Simulation summary

At the PET-OMat-S (machine-learned potential) level, CuAu-I ordered In0.5Ga0.5As in P-4m2, No. 115 shows an elastic constant C44 of 37.33 GPa, a Poisson's ratio (Hill average) of 0.265, a Vickers hardness (empirical estimate) of 4.368 GPa, a longitudinal speed of sound in a polycrystal of 4.167 km/s, a transverse speed of sound in a polycrystal of 2.358 km/s and an elastic Debye temperature of 261.3 K. According to PET-OMAD-S (machine-learned potential), Co3NiSi8 in Cmmm, No. 65 (biaxially strained by +1% in the (010) plane) has an energy relative to the unstrained cell of 1.925 meV/atom and a mean in-plane stress, positive in tension of 2.518 GPa. According to DFT (LDA), ordered Mo0.75W0.25S2 in Imm2, No. 44 ([100] axis strained by +1.5%, remaining dimensions unchanged) (remark: doubtful) has an electron effective mass of 0.58 electron masses. According to PET-MAD-S 1.6 (machine-learned potential), Ti4PdPt3Si4 in P-43m, No. 215 has a longitudinal speed of sound in a polycrystal of 5.738 km/s, a transverse speed of sound in a polycrystal of 2.951 km/s and an elastic Debye temperature of 384.6 K. At the rigid-ion Morse (force field) level, wurtzite ZnO in P6_3mc, No. 186 shows an elastic constant C44 of 43.19 GPa, a Poisson's ratio (Hill average) of 0.380, a longitudinal speed of sound in a polycrystal of 5.909 km/s, a transverse speed of sound in a polycrystal of 2.597 km/s and an elastic Debye temperature of 385.3 K. When it is measured, the C44 is 44.1 GPa (zincite, single crystal, 298 K), the Poisson's ratio is 0.358 (single crystal), the longitudinal speed of sound is 6.4 km/s (300 K), the transverse speed of sound is 2835 m/s (ceramic, microwave sintered, extrapolated to zero porosity, ultrasonic velocity) and the Debye temperature is 416 K (wurtzite, extrapolated to 0 K). According to DFT (PBE), In2GaPAs2 in Imm2, No. 44 has a shear modulus (Hill average) of 31.16 GPa and a Young's modulus (Hill average) of 78.71 GPa. According to SevenNet-l3i5 (machine-learned potential), AuAg2Sn in P-6m2, No. 187 has a formation energy of 0.14 eV per atom. According to PET-MAD-S 1.6 (machine-learned potential), Ba6In2NF in Fm-3m (-1.2% uniaxial strain along [001]) has an energy relative to the unstrained cell of 0.699 meV/atom and a uniaxial stress, positive in tension of -0.572 GPa.